Computed values

Cd2 Mg1 Te4 Zn1 (space group Pm, No. 6), at a pressure of 3 GPa by PBE0@PBE -> theoretical band gap 2.68 eV
ordered Mg₀.₅Cd₀.₅ (space group Fd3̄m, No. 227) by r2SCAN meta-GGA -> average DOS within approximately ±0.2 eV of the Fermi level 0.352 states/eV per atom, mean Fermi speed 12.22 10⁵ m/s
Ge1 In2 O7 Sn1 (space group Cm, No. 8) by HSE06@PBE -> theoretical Eg (direct) 3.442 eV
ordered InSe₀.₅S₀.₅, sheet by DFT (PBE) -> lowest zone-center optical phonon frequency (negative if imaginary) 65.82 1/cm